Within DFT-r2SCAN, one F atom replacing one O atom in amorphous In-Zn oxide (In:Zn atomic ratio 1:2) (for EF at the conduction band minimum and ½F2 and ½O2 reservoirs, at the oxygen site formerly bound to zinc at 1.86, 1.90 and 1.90 Å) (remark: a learned potential made the glass; not checked against measurements; one site in one model) is found to have a formation energy in charge state +1 of -1.55 eV.
Within r2SCAN-D4//ωB97X-D3(BJ), the gas-phase ion-pair formation e⁻ + Mg(NH2)(OtBu) → Mg(NH2)⁻ + OtBu⁺ (rearranged) + e⁻ (remark: not checked against measurements) is found to have a thermochemical threshold at 0 K of 8.94 eV.
Within harmonic transition-state theory on RPBE//rev-vdW-DF2, the reaction Ir(EtCp)(chd)* + O* → Ir(cyclo[C(CHCH3)CHCHCHCH])(chd)* + OH* on Ir(211) (chd: 1,3-cyclohexadiene) is found to have a log10(kf/s⁻¹) at 200 °C, per site at unit coverages of -7.2, a log10(kf/s⁻¹) at 300 °C, per site at unit coverages of -3.6, a log10(kf/s⁻¹) at 400 °C, per site at unit coverages of -1.2 and a log10 of the reverse rate constant in s⁻¹ at 300 °C, per site at unit coverages of -11.0.
Gd,Nb-codoped polar orthorhombic ZrO2 (Pca2₁) with 12.5% Gd and 12.5% Nb on the cation sites (zero stress, one Zr24Gd4Nb4O64 SQS supercell, coherent switching path through the t-phase) was studied in HSE06 on r2SCAN+rVV10 geometries (remark: not checked against measurements), where its ferroelectric switching barrier equals 15.5 meV per formula unit.
the gas-phase dissociation TiCpCl2⁻ → TiCl2 + Cp⁻ was studied in ωB97M-V//ωB97X-D3(BJ) (remark: not checked against measurements), where its ΔE of dissociation at 0 K equals 3.72 eV.
Ru_Pt point defect in suspended monolayer 1T-PtS2 was studied in DFT-HSE06 (remark: the defect holds the carrier little better than the perfect sheet does; such values missed their lab check), where its (−1/−2) defect level above the top of the valence band equals 3.11 eV, its (−1/−2) defect level below the bottom of the conduction band equals -0.42 eV and its ε(-1/-2) − E_vac equals -3.90 eV.
Within RPBE//rev-vdW-DF2, the reaction Si3H8* → SiH3SiHSiH3* + H* on Si-terminated TaSi2(10-12) (remark: the barrier may be too low, as DFT didn't follow the whole path; it probably has a faster way to split) is found to have a transition-state energy relative to the adsorbed reactant of 0.32 eV and an energy of the activated complex relative to the reactant in the gas phase of 0.23 eV.
A surface Ru atom (bonded to 6 Al and 4 Ru, and to Si and Cl of the adsorbate; 0.2 Å above the adsorbate-free surface's top heavy atom) beside reacted SiHCl3 (split into Cl2Si (on Ru), H (on Ru) and Cl (on Al and Ru)) on clean RuAl(110) (areal coverage of 1.00 per square nanometer) was studied in r2SCAN ΔSCF on r2SCAN+rVV10 geometries (remark: its lab check passed, but had no case like this; other products may be lower), where its Ru 3d5/2 binding energy shift relative to the substrate peak equals 0.31 eV, its initial-state part of BE(Ru 3d5/2) − BE(substrate Ru 3d5/2) equals 0.32 eV and its final-state term of ΔEB(Ru 3d5/2) relative to the substrate peak equals -0.01 eV.
Substitutional B on the Si site next to interstitial Cu in quartz (SiO2) in P3221 (charge +1, spin 1/2, about C1 symmetry, nucleus: Cu with 3 O at 1.84 to 2.00 Å and 1 B at 2.53 Å, part of the defect and with the most spin) was studied in PBEsol on HSE06 geometries, where its spin-up minus spin-down electron count in the atom's Voronoi cell equals 0.597 electrons.
atomic F adsorbed on Cu(100), with half a layer of Cl in fourfold hollows (c(2×2)) (coverage 0.99 per nm²) was studied in RPBE (remark: not checked against measurements), where its ΔE_ads (negative means binding) equals -2.73 eV and its adsorption energy relative to ½ F2 equals -1.75 eV.
Within CCSD(T)//PBE0-D3(BJ), the gas-phase reaction AlMe2(NEtMe) → AlMe2 + NEtMe (remark: not checked against measurements) is found to have a BDE_298 of 401.3 kJ mol⁻¹.
Within r2SCAN+rVV10, interstitial C in 2H-MoS2 is found to have a shortest C–S separation, defect charge -1 of 1.66 Å and a shortest C–S separation, defect charge -2 of 1.68 Å.
Within one-shot HSE06 on r2SCAN+rVV10 orbitals and geometries, a β-Ga2O3 film (C2/m phase, (-201) orientation, free-standing, 8 cation layers) (orientation given in the axes of a 12.2 × 3.0 × 5.8 Å cell, both faces clean) (remark: not checked against measurements; the k-mesh can miss a band edge) is found to have an E_vac − E_CBM(bulk) averaged over both faces of 5.07 eV.
the electron-impact fragmentation of CFClBr gas into the cation CFCl⁺ and the atomic anion Br⁻ was studied in r2SCAN-D4//ωB97X-D3(BJ) (remark: not checked against measurements), where its thermochemical threshold at 0 K equals 8.68 eV.
Within r2SCAN+rVV10//rev-vdW-DF2, CH3C(C)CH3 adsorbed on Ru(10-15) (remark: the same calculation in rev-vdW-DF2 missed its lab check) is found to have a formation energy with CH4(g) and H2(g) as reference states of 2.32 eV.
Within HSE06 on r2SCAN geometries, an O vacancy (charge +1; the missing O was bonded to 1 In and 2 Ga; nearest metals In at 1.7 Å, Ga at 1.8 Å, Ga at 2.3 Å, Ga at 3.2 Å and Ga at 3.6 Å) in InGaZnO4 (amorphous, low density, 4.75 g/cm³) (remark: not checked against measurements; a learned potential made the glass; this form is never the stable one in HSE06) is found to have a square root of the second central moment of the full EPR spectrum due to In, Ga and H hyperfine interactions of 195.2 mT, an overall ESR hyperfine broadening from In, Ga and H nuclei (standard deviation σ, single dominant nucleus excluded) of 56.4 mT and a spin delocalization (participation ratio, fraction of the ~170-atom cell) of 0.046.
the Lu adatom on Al-terminated L12 Al3Lu(110) (unreconstructed surface, lowest-energy termination) was studied in DFT-r2SCAN (remark: this method missed its lab check on pure metals' adatoms; its lowest form is Lu on Al's site plus Al adatom; a lower path may exist; uses lower magnetic states in which it wasn't relaxed; this ideal face wouldn't be stable in equilibrium), where its migration barrier parallel to [001] equals 1.07 eV, its activation energy for diffusion along [001] (formation + migration), stoichiometric crystal at 300 °C equals 1.90 eV and its ETS − E(unreconstructed defect) for migration along [001] equals 0.98 eV.
Within optB88-vdW//rev-vdW-DF2, the reaction TiF4* + AlH2* → AlH2F* + TiF3* on Al-terminated Al3Ti(110) (remark: this method puts whole depositions too far uphill) is found to have a ΔEr (each adsorbed species calculated separately) of 0.41 eV.
Within RPBE on rescaled r2SCAN geometries, an additional Cl atom in a-Ti37Al27C36 (in one cell, at the highest saddle of the easiest endless path, with nearby atoms Al 2.22, Al 2.26, Ti 2.35, Al 2.54 Å away, without zero-point energy) (remark: not checked against measurements; a site's energy may be too low, if the glass itself settled; a most stable site has a host atom moved to another place, and a lower one may have been missed; for H in metallic glasses such barriers are mostly above the measured ones; a learned potential made the glass) is found to have an activation barrier for diffusion of 2.23 eV.
Within r2SCAN ΔSCF on r2SCAN+rVV10 geometries, a surface Si atom (bonded to 3 Si, and to Ru of the adsorbate; 1.4 Å below the adsorbate-free surface's top heavy atom) beside reacted RuO4 (split into O2Ru (on Si) and 2 × O (on Si)) on Si(100)-(2×1), with one H on each dimer atom (coverage 0.85 per nm²) (remark: its lab check passed, but had no case like this; other products may be lower) is found to have an EB(Si 2p3/2) (adsorbate-free surface E_vac = 0, calibrated to one experimental line) of 103.40 eV, a Si 2p3/2 binding energy shift relative to the substrate peak of -0.45 eV, an initial-state part of BE(Si 2p3/2) − BE(substrate Si 2p3/2) of -0.51 eV and a final-state term of ΔEB(Si 2p3/2) relative to the substrate peak of 0.06 eV.
InP (F-43m) with Be on 1.56% of the In sites (3.1×10²⁰ cm⁻³) (periodic array of neutral dopants, at the undoped r2SCAN+rVV10 lattice, no spin-orbit coupling) was studied in TASK on r2SCAN geometries (remark: not checked against measurements), where its scattering potential of the dopant for valence band holes (product of cell volume and r.m.s. matrix element, wave vector change 0.46 Å⁻¹, 0.16 eV from the band edge) equals 18 eV Å³.
Within rev-vdW-DF2, the reaction AlH2(N(CH3)2)* → AlH2* + N(CH3)2* on Al/Co-terminated CoAl(110) (remark: this method puts whole depositions too far uphill) is found to have a ΔEr (each adsorbed species calculated separately) of 0.71 eV.
Within ωB97M-V//r2SCAN+rVV10, the reaction [C4H10N]* + MoO2Cl2 → Cl* + [C4H10N]MoO2Cl* at a full inhibitor layer of butylamine (bound by BuNH2 + OH* → C4H10N* + H2O; 3.6 per nm²), less one molecule per cell, on amorphous Al2O3 with 7.2 OH/nm² (1.11 nm² surface unit cell) (remark: not checked against measurements; one patch of a glass that a learned potential made; other bonds change too; the slab has a lower form) is found to have an energy of the adsorbed products relative to the separated reactants of -1.91 eV and an overall reaction energy, separated reactants to separated products of 0.36 eV.
Within DFT-HSE06, a vacancy of Si next to interstitial F in 4H-SiC in P63mc (4H polytype, charge -2, spin 1/2, on the quasi-cubic site of Si, about Cs symmetry, nucleus: F with 1 C at 1.42 Å, part of the defect, 2.37 Å from the atom with the most spin) (remark: in a test radical the isotropic part was over 25% off the all-electron value) is found to have a principal value of A(¹⁹F) with the smallest magnitude of 63.7 MHz, a principal value of A(¹⁹F) with the second-largest magnitude of 71.8 MHz, a principal value of A(¹⁹F) with the largest magnitude of 250 MHz and a core contribution to the ¹⁹F Fermi-contact hyperfine coupling of -43.9 MHz.
Within one-shot HSE06 on r2SCAN+rVV10 orbitals and geometries, a free-standing brookite TiO2 nanosheet with (001) faces and 6 cation layers (indexed with a = 9.2 Å, b = 5.4 Å, c = 5.1 Å, coverage of 3 H2O per 50 Å² on each surface) (remark: not checked against measurements; sensitive to the arrangement of H; one-shot gaps come out too wide in this compound; the k-mesh can miss a band edge) is found to have an E_vac − E_CBM(bulk) averaged over both faces of 3.36 eV.
Within r2SCAN+rVV10, oxygen-deficient ferroelectric o-phase Hf0.25Zr0.75O2 (Pca2_1), uncompensated, O-site vacancy fraction 4.69% (stress-free, one Zr24Hf8O61 SQS, monodomain, 1 = long axis, 3 = polarization direction with fluorite as the nonpolar reference) is found to have an e33^clamped-ion of 0.66 C m⁻², an e33 − e33^(0), with e33^(0) the clamped-ion term of -2.80 C m⁻² and a C33 (clamped-ion) of 402 GPa.
the reaction SiHBr3* → SiHBr2* + Br* on Si-terminated NbSi2(10-12) was studied in RPBE//rev-vdW-DF2 (remark: a lower path, on which other bonds change too, may exist; further bonds break past the saddle; the reactant is unbound in this method, so this means little), where its transition-state energy relative to the adsorbed reactant equals 0.40 eV.
Within PBE0-D3(BJ)//ωB97X-D3(BJ), the gas-phase dissociative electron attachment e⁻ + PCl2(OiPr) → PCl(OiPr)⁻ + Cl (remark: not checked against measurements) is found to have a thermochemical threshold at 0 K of 2.58 eV.
an unsupported (112) nanosheet comprising 8 cationic layers of t-HfO2 (P42/nmc) (indexed with a = 3.6 Å, b = 3.6 Å, c = 5.2 Å, coverage of 3 H2O per 36 Å² on each surface) was studied in PBEsol on r2SCAN+rVV10 geometries (remark: not checked against measurements; it may have no barrier to the lower form; some molecules are loosely bound and turn easily; sensitive to the arrangement of H; only metastable), where its size of the vacuum-level shift from one face to the other equals 0.00 eV.
Within PBEsol on r2SCAN+rVV10 geometries, Al in place of Hf at the 180° domain wall on (110) in polar orthorhombic (Pca21) Hf0.5Zr0.5O2 (with the tetragonal pattern reversed and the polar layers in register, cations ordered in planes that alternate along c, charge -1, defect at (0, 0, 0) of the non-polar parent's cell, one defect per 74 Å² of wall) (remark: not checked against measurements; uncorrected for its images' field, which can attract the wall) is found to have a defect–domain-wall binding energy (positive = attractive) of 0.064 eV and an absolute difference in defect energy between the two domains of 0.000 eV.
Cl atom transfer from adsorbed SiH2Cl to the Si-terminated C54-TiSi2(111) surface, leaving SiH2* was studied in RPBE//rev-vdW-DF2 (remark: not checked against measurements), where its ΔEr (each adsorbed species calculated separately) equals 0.04 eV.
the gas-phase dissociative ionization e⁻ + SbMe2(NHMe) → SbMe(NHMe)⁺ + CH3 + 2 e⁻ was studied in r2SCAN-D4//ωB97X-D3(BJ) (remark: not checked against measurements), where its thermochemical threshold at 0 K equals 8.77 eV.